Computed values

* Co₅MoTa₂ [Pmmm]: MS-B86bl electronic DOS in a window of about ±0.4 eV centered on the Fermi energy 0.887 states/eV per atom
* Pt₃IrZr₂Si₄ [P4̄m2], neutral native Si interstitial (Siᵢ), 40 atoms per supercell: r²SCAN-L electronic DOS in a window of about ±0.4 eV centered on the Fermi energy 0.298 states/eV per atom